Relaxed structures from a DFT study of a neutral Se atom on As's site in clean GaAs(111)B-2×2

They can include metastable forms and reference structures, such as a clean host or a free molecule. Learned potentials proposed many of the starting structures, and made any amorphous part.

A slab (As71Ga60H18Se, net moment 1 μB), relaxed in r2SCAN+rVV10 with the first 45 atoms held:
150
Lattice="13.834 0 0 6.917 11.9806 0 0 0 32.5" pbc="T T F"
H 12.394 0.087 6
H 0.795 1.204 6
H 7.562 2.704 6
H 5.477 4.08 6
H 7.712 5.197 6
H 14.479 6.697 6
H 12.394 8.073 6
H 14.628 9.191 6
H 7.562 10.691 6
As 0 0 6.51
As 6.917 3.994 6.51
As 13.834 7.987 6.51
H 6.917 0 7.4
H 3.458 1.997 7.4
H 10.375 1.997 7.4
H 13.834 3.994 7.4
H 3.459 5.99 7.4
H 10.376 5.99 7.4
H 6.917 7.987 7.4
H 10.376 9.984 7.4
H 17.293 9.984 7.4
Ga 0 0 8.97
Ga 6.917 0 8.97
Ga 3.458 1.997 8.97
Ga 10.375 1.997 8.97
Ga 6.917 3.994 8.97
Ga 13.834 3.994 8.97
Ga 3.459 5.99 8.97
Ga 10.376 5.99 8.97
Ga 6.917 7.987 8.97
Ga 13.834 7.987 8.97
Ga 10.376 9.984 8.97
Ga 17.293 9.984 8.97
As 2.306 0 9.785
As 9.223 0 9.785
As 5.764 1.997 9.785
As 12.681 1.997 9.785
As 2.306 3.994 9.785
As 9.223 3.994 9.785
As 5.764 5.99 9.785
As 12.681 5.99 9.785
As 9.223 7.987 9.785
As 16.14 7.987 9.785
As 5.764 9.984 9.785
As 12.681 9.984 9.785
Ga 2.282 0.001 12.242
Ga 9.214 0.001 12.205
Ga 5.783 2.01 12.229
Ga 12.698 1.984 12.231
Ga 9.2 3.992 12.242
Ga 16.132 3.993 12.205
Ga 5.783 5.975 12.23
Ga 12.696 6.005 12.229
Ga 9.216 7.987 12.204
Ga 16.112 7.989 12.241
Ga 5.779 10.006 12.231
Ga 12.697 9.967 12.231
As 4.616 -0.001 13.014
As 11.518 0.006 13.021
As 4.607 3.992 13.012
As 11.533 3.993 13.019
As 4.615 7.989 13.008
As 11.52 7.984 13.019
As 8.073 1.988 13.07
As 14.99 2.007 13.069
As 8.075 5.998 13.068
As 14.989 5.981 13.063
As 8.072 9.973 13.063
As 14.988 9.995 13.069
Ga 11.523 0.016 15.446
Ga 4.614 3.981 15.433
Ga 11.526 7.982 15.443
Ga 8.071 1.984 15.519
Ga 14.983 2.006 15.518
Ga 11.537 3.993 15.486
Ga 8.082 5.994 15.515
Ga 14.971 5.983 15.509
Ga 18.45 8 15.47
Ga 8.072 9.983 15.51
Ga 14.977 9.992 15.518
Ga 11.54 11.978 15.48
As 3.477 5.973 16.248
As 3.476 2.009 16.282
As 10.385 1.994 16.308
As 6.897 3.996 16.29
As 10.395 6.001 16.3
As 6.911 7.982 16.341
As 13.808 7.986 16.295
As 10.393 9.966 16.279
As 17.306 10.007 16.273
As 20.726 11.979 16.285
As 6.91 0.002 16.368
As 13.83 3.994 16.366
Ga 13.78 -0.001 18.723
Ga 3.497 2.038 18.724
Ga 6.918 3.923 18.721
Ga 17.246 5.939 18.672
Ga 10.403 6.026 18.747
Ga 13.767 7.979 18.737
Ga 10.405 9.931 18.723
Ga 17.324 10.041 18.711
Ga 6.918 0.004 18.842
Ga 10.39 1.979 18.761
Ga 13.826 3.997 18.838
Ga 6.966 8.055 18.795
As 16.143 7.997 19.322
As 9.226 11.978 19.321
As 9.224 4.017 19.462
As 9.24 0 19.64
As 12.679 1.98 19.643
As 2.325 3.986 19.647
Se 5.748 5.98 19.623
As 5.754 2.009 19.685
As 12.673 5.996 19.675
As 9.246 7.98 19.664
As 12.675 9.975 19.654
As 19.585 9.991 19.655
Ga 2.314 0.003 21.689
Ga 16.139 7.979 21.691
Ga 9.18 4.062 21.87
Ga 9.402 0.021 22.129
Ga 12.581 1.86 22.127
Ga 2.493 3.999 22.144
Ga 12.587 9.812 22.144
Ga 5.718 2.145 22.192
Ga 12.572 6.12 22.177
Ga 9.363 7.937 22.173
Ga 19.523 10.156 22.151
Ga 5.768 5.852 22.313
As 1.198 1.925 22.681
As 15.029 6.065 22.698
As 18.365 7.994 22.679
As 15.037 9.91 22.681
As 8.126 10.061 22.692
As 11.447 11.978 22.698
As 8.134 2.053 22.776
As 11.455 3.971 22.759
As 8.115 5.955 22.968
As 11.53 0.008 23.293
As 4.606 3.984 23.312
As 11.516 7.985 23.304
As 3.737 0.005 25.013
As 1.591 1.258 25.001
As 15.438 6.752 25.01
As 17.588 7.997 24.999
As 15.434 9.237 24.997
As 8.498 10.755 25.008
As 8.673 2.512 25.189
As 10.838 3.697 25.173
As 8.766 4.917 25.45

A slab (As71Ga60H18Se), relaxed in r2SCAN+rVV10 with the first 45 atoms held:
150
Lattice="13.834 0 0 6.917 11.9806 0 0 0 32.5" pbc="T T F"
H 12.394 0.087 6
H 0.795 1.204 6
H 7.562 2.704 6
H 5.477 4.08 6
H 7.712 5.197 6
H 14.479 6.697 6
H 12.394 8.073 6
H 14.628 9.191 6
H 7.562 10.691 6
As 0 0 6.51
As 6.917 3.994 6.51
As 13.834 7.987 6.51
H 6.917 0 7.4
H 3.458 1.997 7.4
H 10.375 1.997 7.4
H 13.834 3.994 7.4
H 3.459 5.99 7.4
H 10.376 5.99 7.4
H 6.917 7.987 7.4
H 10.376 9.984 7.4
H 17.293 9.984 7.4
Ga 0 0 8.97
Ga 6.917 0 8.97
Ga 3.458 1.997 8.97
Ga 10.375 1.997 8.97
Ga 6.917 3.994 8.97
Ga 13.834 3.994 8.97
Ga 3.459 5.99 8.97
Ga 10.376 5.99 8.97
Ga 6.917 7.987 8.97
Ga 13.834 7.987 8.97
Ga 10.376 9.984 8.97
Ga 17.293 9.984 8.97
As 2.306 0 9.785
As 9.223 0 9.785
As 5.764 1.997 9.785
As 12.681 1.997 9.785
As 2.306 3.994 9.785
As 9.223 3.994 9.785
As 5.764 5.99 9.785
As 12.681 5.99 9.785
As 9.223 7.987 9.785
As 16.14 7.987 9.785
As 5.764 9.984 9.785
As 12.681 9.984 9.785
Ga 2.276 0 12.242
Ga 5.769 2 12.227
Ga 12.697 1.981 12.229
Ga 9.211 3.995 12.24
Ga 16.122 3.995 12.206
Ga 5.769 5.989 12.227
Ga 12.696 6.008 12.229
Ga 9.217 7.998 12.206
Ga 16.11 7.989 12.242
Ga 5.777 10.003 12.229
Ga 12.695 9.967 12.229
Ga 16.135 11.973 12.205
As 11.519 0.003 13.024
As 4.609 3.995 13.011
As 11.537 3.994 13.018
As 11.519 7.987 13.024
As 18.443 7.994 13.018
As 11.526 11.975 13.018
As 8.066 1.992 13.055
As 14.987 2.007 13.073
As 8.066 5.997 13.056
As 14.987 5.983 13.073
As 8.067 9.975 13.074
As 14.984 9.995 13.074
Ga 4.514 3.997 15.423
Ga 11.528 7.994 15.449
Ga 18.445 11.979 15.449
Ga 8.111 1.903 15.488
Ga 14.973 2.009 15.524
Ga 11.542 3.997 15.482
Ga 14.975 5.984 15.524
Ga 8.11 6.091 15.49
Ga 18.443 8 15.481
Ga 8.065 9.982 15.524
Ga 14.981 9.992 15.525
Ga 11.526 11.974 15.481
As 13.807 0.003 16.309
As 3.469 2.001 16.308
As 10.399 1.991 16.307
Se 6.893 3.996 16.293
As 3.47 5.993 16.309
As 10.399 6.002 16.308
As 13.808 7.99 16.31
As 10.385 9.969 16.3
As 17.301 10.005 16.301
As 13.825 3.998 16.384
As 6.892 7.998 16.391
As 13.81 11.978 16.391
Ga 13.768 0.007 18.757
Ga 10.396 1.944 18.76
Ga 3.465 2.053 18.759
Ga 3.464 5.948 18.761
Ga 10.397 6.056 18.76
Ga 13.768 7.995 18.757
Ga 10.397 9.949 18.75
Ga 17.314 10.032 18.75
Ga 6.853 4.002 18.856
Ga 13.817 3.999 18.863
Ga 6.914 8.001 18.874
Ga 13.832 11.979 18.874
As 2.294 0.007 19.363
As 9.224 4 19.356
As 16.128 7.996 19.366
As 9.23 -0.001 19.675
As 5.737 2 19.674
As 12.663 1.991 19.676
As 16.136 4 19.675
As 5.735 6.001 19.677
As 12.665 6.009 19.673
As 9.23 8.001 19.674
As 12.663 9.978 19.677
As 19.581 10.003 19.674
Ga 2.299 0.008 21.74
Ga 9.206 3.998 21.741
Ga 16.132 7.991 21.743
Ga 9.387 0.004 22.175
Ga 12.582 1.851 22.17
Ga 5.666 2.156 22.183
Ga 2.466 4.001 22.172
Ga 5.667 5.849 22.184
Ga 12.581 6.152 22.169
Ga 9.388 7.997 22.172
Ga 12.586 9.838 22.172
Ga 19.5 10.146 22.17
As 4.519 0.006 22.745
As 1.184 1.931 22.738
As 8.101 2.072 22.748
As 11.432 4.001 22.735
As 8.103 5.927 22.74
As 15.016 6.069 22.743
As 18.353 7.997 22.747
As 15.019 9.916 22.741
As 8.102 10.065 22.741
As 11.518 0.008 23.326
As 4.598 4.002 23.324
As 11.518 7.996 23.324
As 3.716 0.005 25.079
As 1.579 1.248 25.075
As 8.505 2.771 25.083
As 10.648 4.007 25.075
As 8.507 5.243 25.079
As 15.414 6.757 25.08
As 17.55 8 25.083
As 15.405 9.228 25.08
As 8.486 10.755 25.076

A slab (As71Ga60H18Se), relaxed in r2SCAN+rVV10 with the first 45 atoms held:
150
Lattice="13.834 0 0 6.917 11.9806 0 0 0 32.5" pbc="T T F"
H 12.394 0.087 6
H 0.795 1.204 6
H 7.562 2.704 6
H 5.477 4.08 6
H 7.712 5.197 6
H 14.479 6.697 6
H 12.394 8.073 6
H 14.628 9.191 6
H 7.562 10.691 6
As 0 0 6.51
As 6.917 3.994 6.51
As 13.834 7.987 6.51
H 6.917 0 7.4
H 3.458 1.997 7.4
H 10.375 1.997 7.4
H 13.834 3.994 7.4
H 3.459 5.99 7.4
H 10.376 5.99 7.4
H 6.917 7.987 7.4
H 10.376 9.984 7.4
H 17.293 9.984 7.4
Ga 0 0 8.97
Ga 6.917 0 8.97
Ga 3.458 1.997 8.97
Ga 10.375 1.997 8.97
Ga 6.917 3.994 8.97
Ga 13.834 3.994 8.97
Ga 3.459 5.99 8.97
Ga 10.376 5.99 8.97
Ga 6.917 7.987 8.97
Ga 13.834 7.987 8.97
Ga 10.376 9.984 8.97
Ga 17.293 9.984 8.97
As 2.306 0 9.785
As 9.223 0 9.785
As 5.764 1.997 9.785
As 12.681 1.997 9.785
As 2.306 3.994 9.785
As 9.223 3.994 9.785
As 5.764 5.99 9.785
As 12.681 5.99 9.785
As 9.223 7.987 9.785
As 16.14 7.987 9.785
As 5.764 9.984 9.785
As 12.681 9.984 9.785
Ga 2.286 0.01 12.242
Ga 9.209 0.003 12.205
Ga 5.777 2.009 12.228
Ga 12.695 1.987 12.227
Ga 9.203 3.988 12.242
Ga 16.126 3.995 12.205
Ga 5.77 5.965 12.225
Ga 12.696 6.004 12.228
Ga 9.228 7.989 12.204
Ga 16.106 7.989 12.241
Ga 12.697 9.973 12.227
Ga 19.603 10.012 12.226
As 4.615 -0.001 13.022
As 11.515 0.008 13.021
As 4.598 3.989 13.02
As 11.532 3.996 13.022
As 4.62 7.988 13.003
As 11.526 7.989 13.021
As 8.067 1.989 13.074
As 14.984 2.008 13.074
As 8.066 6.007 13.058
As 14.987 5.981 13.074
As 8.065 9.97 13.059
As 14.987 9.996 13.074
Ga 11.518 0.011 15.442
Ga 4.601 3.988 15.442
Ga 11.534 7.99 15.442
Ga 4.619 0.009 15.488
Ga 8.066 1.987 15.524
Ga 14.982 2.013 15.524
Ga 11.536 3.993 15.488
Ga 8.111 5.919 15.493
Ga 14.976 5.985 15.524
Ga 18.355 7.992 15.454
Ga 14.975 9.995 15.524
Ga 8.112 10.062 15.493
As 13.794 0.01 16.318
As 3.468 2.014 16.303
As 10.386 1.988 16.302
As 6.877 3.99 16.318
As 3.472 5.966 16.31
As 10.399 6.016 16.31
As 13.809 7.99 16.31
As 10.4 9.966 16.309
As 17.304 10.017 16.31
As 6.908 0.004 16.385
As 13.825 3.997 16.385
Se 6.912 7.99 16.381
Ga 13.782 0.017 18.766
Ga 10.4 1.952 18.752
Ga 3.483 2.056 18.751
Ga 6.866 3.991 18.766
Ga 3.467 5.954 18.76
Ga 10.401 6.031 18.76
Ga 13.766 7.994 18.757
Ga 10.401 9.957 18.761
Ga 17.301 10.035 18.76
Ga 6.91 0.006 18.864
Ga 13.827 4 18.864
Ga 6.914 7.993 18.988
As 2.304 0.014 19.37
As 9.221 3.994 19.37
As 16.126 7.995 19.369
As 9.228 0.009 19.674
As 5.75 2.012 19.676
As 12.667 1.994 19.678
As 2.311 4 19.674
As 5.741 5.969 19.676
As 12.669 6.007 19.676
As 9.252 7.995 19.674
As 12.669 9.98 19.678
As 19.575 10.018 19.674
Ga 2.298 0.008 21.746
Ga 9.216 3.995 21.746
Ga 16.127 7.992 21.744
Ga 9.389 0.008 22.17
Ga 12.589 1.85 22.173
Ga 5.671 2.16 22.171
Ga 2.472 4.002 22.17
Ga 5.674 5.848 22.183
Ga 12.585 6.152 22.172
Ga 9.386 7.995 22.182
Ga 12.586 9.839 22.173
Ga 19.505 10.143 22.182
As 4.522 0.009 22.742
As 1.19 1.933 22.745
As 11.439 4 22.743
As 8.109 5.923 22.746
As 15.02 6.069 22.749
As 18.353 7.994 22.742
As 15.022 9.919 22.743
As 8.105 2.074 22.751
As 8.106 10.064 22.752
As 11.519 0.008 23.324
As 4.603 4.002 23.324
As 11.52 7.996 23.325
As 3.735 0.011 25.076
As 1.593 1.25 25.081
As 8.506 2.768 25.087
As 10.651 4.001 25.078
As 8.508 5.238 25.085
As 15.419 6.763 25.082
As 17.564 7.998 25.075
As 15.42 9.235 25.078
As 8.507 10.759 25.087
